Q: What does PBEsol give for LuZnPO [R-3m] (+1.2% uniaxial strain along [0001])?
A: The calculated band gap is 0.82 eV.

Task: estimate the rMS-RPBEl result for CuV2O6 [P-1] ((001)-plane biaxial strain: -0.8%).
Answer: calculated band gap 1.31 eV

Q: What does HISS give for Pd3Co2AgIn2 [R3m]?
A: The calculated band gap is 0.00 eV.

Q: What does r2SCAN give for Ag5HCl4 [I4/mmm] (in the unit cell of Na5HCl4)?
A: The calculated band gap is 0.90 eV.

Q: What does WC give for FePt3 [P4/mmm] (remark: not the ground state)?
A: The calculated band gap is 0.00 eV.

Task: estimate the HSE06 result for Cu6AlGe [P4/mmm] (in the unit cell of Cu6InGe).
Answer: calculated band gap 0.00 eV

Task: estimate the r2SCAN result for Al3Cu2Co2 [C2/m].
Answer: calculated band gap 0.00 eV

Task: estimate the HISS result for C14H12N2S4 [P-1].
Answer: calculated band gap 1.95 eV

Q: What does HSE12s give for IrPt2Cu3 [Pmmm] (in the unit cell of CoPt2Cu3)?
A: The calculated band gap is 0.00 eV.

Q: What does HSE06+D3 give for C4H2N4S4 [C2/c] (at a pressure of 3 GPa)?
A: The calculated band gap is 4.26 eV.

Task: estimate the rev-vdW-DF2 result for AgSO3 [C2/m] (on the lattice of AgSeO3).
Answer: calculated band gap 0.00 eV

Task: estimate the HSE06 result for C2H8MgN2O4Te2 [P21/c] (at 8 GPa).
Answer: calculated band gap 3.00 eV

Q: What does r2SCANh give for OsIn3 [P42/mnm]?
A: The calculated band gap is 0.97 eV.

Task: estimate the HSE06 result for AuCu2GeTe4 [I-42m] (+1% biaxial strain in the (001) plane).
Answer: calculated band gap 0.00 eV

Q: What does HSE06 give for Fe6AlSnC2 [P4/mmm] (P4/mmm ordered phase, 33% dissimilar pairs)?
A: The calculated band gap is 0.00 eV.

Task: estimate the AM05 result for Y2ZnIn [Fm-3m].
Answer: calculated band gap 0.00 eV

Q: What does r2SCAN-L give for Rb2InGaAs2O [Cm] (at 1 GPa)?
A: The calculated band gap is 1.27 eV.

Q: What does N12 give for Hf2Fe7 [C2/m] (+3.38% shear strain between [100] and [010])?
A: The calculated band gap is 0.00 eV.

As measured, unstrained Pt3In (Cu3Au type, Pm-3m) has a band gap of 0 eV (a metal, no gap).
Task: estimate the WC result for Pt3In [I4/mmm] (+2.4% [110] uniaxial strain, lateral dimensions fixed).
Answer: calculated band gap 0.00 eV

Task: estimate the LDA result for MnFe3PdPt5 [Pmm2] (remark: not the ground state).
Answer: calculated band gap 0.00 eV

Q: What does PBEsol+DMFT give for TiTaS2Se2 [C2/m]?
A: The calculated band gap is 0.00 eV.

Q: What does revTPSS give for MoRu3 [Pmm2]?
A: The calculated band gap is 0.00 eV.

Q: What does DD-r2SCANH give for CS2 [Cmce] (at a pressure of 1 GPa)?
A: The calculated band gap is 5.04 eV.

Q: What does LDA give for SiH4 [C2/c] (at a pressure of 4 GPa)?
A: The calculated band gap is 4.19 eV.